First-principles data

Within r2SCAN+rVV10, the reaction Si-O + HCl → Si-Cl + H-O of one molecule with one Si-O bond in amorphous SiOₓ with x = 1.75 (modelled as Si40O70) (at one 1.62 Å bond picked as typical, with the attacked Si bonded to 3 O and 1 Si, and the leaving O to 2 Si at an angle of 156° to the bond) (remark: this method missed its lab check on reaction energies; the glass is a bond-switching model) is found to have a free energy of reaction (each gas at 1 bar, 25 °C) of 1.58 eV, a free energy of reaction (each gas at 1 bar, 400 °C) of 2.17 eV and a free energy of reaction (each gas at 1 bar, 900 °C) of 2.93 eV.
The reaction Si-C + H2 → Si-H + H-C of one molecule with one Si-C bond in hydrogenated amorphous silicon carbonitride (SiCN:H) with 21% H (modelled as Si46N32C26H28) (at one 2.09 Å bond picked for a low transition state, with the attacked Si bonded to 2 N and 2 C, and the leaving C to 1 H and 3 Si at angles of 101°, 111° and 129° to the bond) was studied in r2SCAN+rVV10 (remark: this method missed its lab check on reaction energies; the glass is a bond-switching model; this glass's gap and easiest reactions may be those of defects), where its free energy of reaction (each gas at 1 bar, 25 °C) equals 0.09 eV, its free energy of reaction (each gas at 1 bar, 400 °C) equals 0.61 eV and its free energy of reaction (each gas at 1 bar, 900 °C) equals 1.32 eV.
The reaction Sr-O + H2 → Sr-H + H-O of one molecule with one Sr-O bond in amorphous-phase SrTiO<sub>3</sub> (for cleavage of one typical Sr–O bond of length 2.48 Å, Sr center bound to 6 O, departing O bound to 1 Ti and 3 Sr, angles at O of 99°, 110° and 149° to the bond) was studied in r2SCAN+rVV10 (remark: this method missed its lab check on reaction energies; a learned potential made the glass; other bonds change too; the search is unsure in glasses with a metal; reducing the cations instead may be far more favourable; the attacked bond doesn't fully break), where its free energy of reaction (each gas at 1 bar, 25 °C) equals 1.47 eV, its free energy of reaction (each gas at 1 bar, 400 °C) equals 1.98 eV and its free energy of reaction (each gas at 1 bar, 900 °C) equals 2.66 eV.
The reaction Ge-Se + HF → Ge-F + H-Se of one molecule with one Ge-Se bond in amorphous GeSe (at one 2.4 Å bond picked as typical, with the attacked Ge bonded to 4 Se, and the leaving Se to 2 Ge at an angle of 98° to the bond) was studied in r2SCAN+rVV10 (remark: this method missed its lab check on reaction energies; a learned potential made the glass), where its free energy of reaction (each gas at 1 bar, 25 °C) equals 1.06 eV, its free energy of reaction (each gas at 1 bar, 400 °C) equals 1.59 eV and its free energy of reaction (each gas at 1 bar, 900 °C) equals 2.25 eV.
Within r2SCAN+rVV10, the reaction Si-O + H2S → Si-SH + H-O of one molecule with one Si-O bond in organosilicate glass (SiCOH) with 25% of its bridges as Si-CH<sub>2</sub>-Si (Si<sub>32</sub>C<sub>16</sub>O<sub>48</sub>H<sub>32</sub> model) (single site chosen for a low-energy transition state: bond length 1.63 Å, Si under attack with 3 O and 1 C neighbors, departing O with 2 Si neighbors and a bond angle of 138°) (remark: this method missed its lab check on reaction energies; the glass is a bond-switching model) is found to have a free energy of reaction (each gas at 1 bar, 25 °C) of 1.60 eV, a free energy of reaction (each gas at 1 bar, 400 °C) of 2.21 eV and a free energy of reaction (each gas at 1 bar, 900 °C) of 2.98 eV.
Within r2SCAN+rVV10, the reaction In-O + H2S → In-SH + H-O of one molecule with one In-O bond in amorphous-phase InGaZnO<sub>4</sub> (at one 2.23 Å bond picked for a low transition state, with the attacked In bonded to 6 O, and the leaving O to 1 Ga, 2 Zn and 1 In at angles of 95°, 123° and 126° to the bond) (remark: this method missed its lab check on reaction energies; a learned potential made the glass; other bonds change too; the search is unsure in glasses with a metal; the molecule falls apart with no barrier) is found to have a free energy of reaction (each gas at 1 bar, 25 °C) of 0.50 eV, a free energy of reaction (each gas at 1 bar, 400 °C) of 1.15 eV and a free energy of reaction (each gas at 1 bar, 900 °C) of 1.98 eV.
The reaction W-O + HF → W-F + H-O of one molecule with one W-O bond in amorphous-phase WO<sub>3</sub> (one representative site, d(W–O) = 1.93 Å, ∠W–O–W = 109°, attacked W bound to 6 O, leaving O to 2 W) was studied in r2SCAN+rVV10 (remark: this method missed its lab check on reaction energies; a learned potential made the glass; its cells are open ones, with large voids; the search is unsure in glasses with a metal; the attacked bond doesn't fully break), where its free energy of reaction (each gas at 1 bar, 25 °C) equals 0.14 eV, its free energy of reaction (each gas at 1 bar, 400 °C) equals 0.71 eV and its free energy of reaction (each gas at 1 bar, 900 °C) equals 1.45 eV.
Within r2SCAN+rVV10, the reaction Si-N + CH3OH → Si-OCH3 + H-N of one molecule with one Si-N bond in amorphous Si2N2O (at one 1.74 Å bond picked for a low product, with the attacked Si bonded to 1 O and 3 N, and the leaving N to 3 Si at angles of 115° and 121° to the bond) (remark: this method missed its lab check on reaction energies; a learned potential made the glass; the attacked bond doesn't fully break) is found to have a free energy of reaction (each gas at 1 bar, 25 °C) of -0.17 eV, a free energy of reaction (each gas at 1 bar, 400 °C) of 0.59 eV and a free energy of reaction (each gas at 1 bar, 900 °C) of 1.57 eV.